With Boltzmann equation in PET-MAD, on a structure that the potential relaxed and DFT didn't, we obtain for orthorhombic Ge2HgTe5 [C2221] (temperature: 300) a relative coherence contribution to the lattice thermal conductivity at 300 K (BTE, machine-learned potential) of 6.79 %, a four-phonon scattering fraction for heat-carrying phonons at 300 K (BTE, MLIP) of 14.0 %, a MFP below which phonons contribute 50% of κ_lat at 300 K (ML potential, BTE) of 47.4 nm, a lattice thermal conductivity κa at 300 K (Boltzmann transport, ML potential) of 1.08 W/(m·K), a lattice thermal conductivity along the b axis at 300 K from the Boltzmann transport equation with a machine-learning potential of 1.01 W/(m·K) and a κL,c(300 K) from MLIP + phonon BTE of 0.74 W/(m·K).

With r²SCAN+rVV10, we obtain for trigonal HgTe4 [P3121] an E_form of -0.06 eV atom⁻¹.

Calculations on cubic Ca2FO6Ta2 [Fd-3m] with r²SCAN yield a net spin moment of 0.09 Bohr magnetons per atom.

With r²SCAN, we obtain for the (001) facet of tetragonal IrOs2Zr6 [I4/mmm] a surface formation energy of 1.63 J m-2.

With RPBE, we obtain for the (0001) surface of Co3Ni2 [R-3m] a N adsorption energy (RPBE) of 0.37 eV, a RPBE-calculated adsorption energy E_ads for N2 of -0.06 eV and a RPBE ΔΔE_ads (N − N2) of 0.44 eV.

Calculations on triclinic O13Ti5V2 [P-1] (temperature: 300) with Boltzmann equation in r²SCAN+U (remark: without scattering by spins) yield a mean phonon thermal conductivity κph at 300 K calculated using r2SCAN with a Hubbard U correction of 4.69 W/(m·K), a lowest directional κL at 300 K (r2SCAN+U, phonon BTE) of 3.99 W/(m·K) and a r2SCAN+U Boltzmann-transport phonon thermal conductivity anisotropy factor (highest/lowest direction) at T = 300 K of 1.36.

With Boltzmann equation in r²SCAN+U, we obtain for delafossite copper scandium oxide [R-3m] (temperature: 300, grain: 20) an orientation-averaged phonon thermal conductivity at T = 300 K from r²SCAN+U Boltzmann transport calculations of 24.47 W/(m·K), a lowest directional κL at 300 K (r2SCAN+U, phonon BTE) of 20.50 W/(m·K), an average frequency-normalised phonon broadening at 300 K from r2SCAN+U Boltzmann transport calculations of 1.60 %, an off-diagonal share of the phonon thermal conductivity at 300 K in an r2SCAN+U BTE calculation of 0.62 % and an average lattice thermal conductivity at 300 K for a grain size of 20 nm (r2SCAN+U) of 8.0 W/(m·K).

With G₀W₀@r²SCAN, before the exciton, we obtain for triclinic As7Cl20Sb [P1] a calculated fundamental gap from G0W0 without electron–hole interaction of 3.54 eV.

Calculations on the (10-1) surface of AlGeO2N [Cc] with r²SCAN (remark: may be polar) yield a surface formation energy of 1.90 J m-2.

Calculations on tetragonal CoNiZr4 [I422] with GGA-PBEsol yield a V/N of 17.6 Å^3/atom.

Calculations on monoclinic AlIn2N3 [Cc] with r²SCANh yield a net spin moment of 0.00 Bohr magnetons per atom.

Calculations on orthorhombic GeOs2Si2 [Pbcn] with HSE yield a calculated smallest valence-to-conduction band separation at the same k-point of 1.64 eV.

Calculations on monoclinic In2N21P12 [C2/m] with r²SCAN yield a net spin moment of 0.00 Bohr magnetons per atom.

Calculations on monoclinic HfO8TiZr2 [P21] with r²SCAN+rVV10 yield a net spin moment of 0.00 Bohr magnetons per atom.

With r²SCAN, we obtain for orthorhombic B2LaPtRh2 [Cmmm] a mass per unit volume of 11.12 g/cm³, a cohesion energy of 6.20 eV atom⁻¹ and an electronic DOS g(EF) of 0.247 per eV per atom.

Calculations on NaLa2BiSe2 [P-3m1] with HSE (remark: without spin-orbit coupling) yield a calculated energy gap of 0.34 eV.

Calculations on tetragonal Ge3S8Si [P-4m2] with r²SCAN+rVV10 yield an E_form of -0.45 eV atom⁻¹.

With HSE06, on the structure from r²SCAN+rVV10, of the electrons alone, at long wavelengths, we obtain for monoclinic MoNb2O8 [P21] a HSE06 birefringence of 0.251 and an index of refraction calculated with HSE06 of 2.304.

Calculations on the (010) facet of monoclinic F6GeTi [Cc] with r²SCAN yield a valence band maximum below the vacuum level of 8.86 eV.

With r²SCAN, we obtain for the (150) facet of orthorhombic Al2As10Au3GaLi10Zn4 [C222] a surface formation energy of 0.58 J m-2.

With r²SCAN, we obtain for tetragonal CoFeNi2 [P4/mmm] a net spin moment of 1.50 Bohr magnetons per atom.

With r²SCAN, we obtain for tetragonal In2P4SnZn [I-42m] a V/N of 24.2 Å^3/atom.

With r²SCAN, we obtain for Zn2AsN3 [Cmc21] (temperature: 300) a maximum directional lattice thermal conductivity at 300 K from the Boltzmann transport equation with r2SCAN of 40.25 W/(m·K), a r2SCAN-BTE orientationally averaged lattice thermal conductivity at 300 K in the isotopically pure limit of 39.58 W/(m·K), a four-phonon scattering rate of heat-carrying phonons normalized to their total rate at 300 K (Boltzmann equation, r2SCAN functional) of 4.6 %, a MFP below which phonons contribute 50% of κ_lat at 300 K (r²SCAN, BTE) of 329.7 nm, a lattice contribution to the thermal conductivity along a at 300 K (Boltzmann transport, r2SCAN functional) of 37.12 W/(m·K) and a r2SCAN lattice thermal conductivity κL in the b direction at 300 K from the phonon Boltzmann equation of 36.77 W/(m·K).

With r²SCAN, we obtain for tetragonal Au5CuZr3 [I4mm] an E_form of -0.55 eV atom⁻¹.

With GGA-PBEsol, we obtain for hexagonal B4SeZr3 [P-6m2] an incompressibility of 209 GPa.

With r²SCAN, averaged at 300 K, over all directions, we obtain for tetragonal lead zirconate titanate 50/50 [P4mm] a mean hole effective mass mh* of 0.61 m_e.

With r²SCAN, we obtain for the (101) facet of orthorhombic Nb6Si5 [Ibam] a work function φ of 4.09 eV.

With HSE06 with spin-orbit coupling, we obtain for trigonal MgTe2Tl2 [P-3m1] a calculated energy gap of 0.00 eV.

With r²SCAN+rVV10, harmonic, we obtain for monoclinic tantalum diantimonide [C2/m] (element: Sb) a min ω_opt(Γ) (r2SCAN, < 0 if imaginary) of 97 cm⁻¹, an ω_max(Γ) (r2SCAN, no LO-TO splitting) of 227 cm⁻¹, a r2SCAN frequency of the softest cell-doubling mode (imaginary shown as negative) of 55 cm⁻¹, a r2SCAN imaginary soft-mode frequency (most negative value, 0 if none) of 0 cm⁻¹, a maximum phonon frequency (r2SCAN) of 227 cm⁻¹ and a centre of gravity of the r²SCAN vibrational density of states of 143 cm⁻¹.

Calculations on the (111) facet of orthorhombic ErFe2Mn4Sn6 [Cmm2] with r²SCAN yield a surface formation energy of 1.00 J m-2.

With r²SCAN, we obtain for tetragonal BeGeLi2S4 [I-4] an incompressibility of 52 GPa.

Calculations on tetragonal CaCu2O4Y [I4/mmm] with r²SCAN yield an optical transmission window width above the lowest-energy plasmon of 0.24 eV, a width of the photon-energy interval showing hyperbolic behaviour of 1.12 eV, a C* (CIE L*C*h) of 9, a L* value of 42, an a* (CIE 1976 L*a*b*) of -8 and a CIE b* of -2.